DFT results

Within HISS, hydrogen at an interstitial site near the junction of orthorhombic-phase HfO2(100) and amorphous SiO2 (on the a-SiO2 side, 0.8 Å from interface 2, bonds: 1 O at charge +1, 2 Hf at charge -1) (remark: one site in one model; shallow levels aren't counted; its depth differs with its charge) is found to have a favored charge state at EF = EV of orthorhombic HfO2 of 1 e and a stable charge state with the Fermi level at the CBM of orthorhombic HfO2 of -1 e.